compound, symmetry, system, theory, work function Φ [eV]
InNiGe, F-43m, "(110) surface, 8.4 Å film", HSE06 hybrid DFT, 4.5
Ta4W, -, "(100) film, ~7 Å slab cut parallel to {210} of the cubic parent structure, with V occupying the outermost Ta sites", r2SCAN meta-GGA, 4.1
orthorhombic HfPd2Cu (100) surface, Pmmn, 4.5 Å slab, r2SCAN meta-GGA, 4.5
tetragonal HfPd4In3 (100) surface, I4/mmm, 11.6 Å slab, DFT-LDA, 4.6
V4C3, R-3m, "(10-11) surface, 7.5 Å film", HSE06 hybrid DFT, 4.8
PtAu3, Pmmm, "(110) surface, 11.6 Å film", r2SCAN+SOC, 5.4
tetragonal Ru2PtNiAl4 (110) surface, P4/mmm, 4.3 Å slab, HSE06 hybrid DFT, 5.0
hexagonal Y2Zn6Ge3 (10-10) surface, P-62m, 6.5 Å slab, vdW-DF-cx, 3.5